DFT results

| crystal | symmetry | system | functional | result |
|---|---|---|---|---|
| Au$_{4}$Cu | R$\bar{3}$m, no. 166 | point defect Ag$_\text{Au}$ (next to 12 Au), on 1 of 28 sublattice sites | PBE | a 2.904 Å; unit-cell edge length c 34.79 Å; average nearest-neighbor distance at the 12-coordinate dopant site 2.938 Å; relative change in volume per atom -0.065 % |
| Sc$_{2}$InGa$_{2}$N$_{5}$ | R3m, no. 160 | point defect Cd$_\text{Ga}$ (site 2 of 2), on 1 of 8 sublattice sites | SevenNet-l3i5+D3(BJ) (machine-learned potential) | substitutional energy 1.84 eV |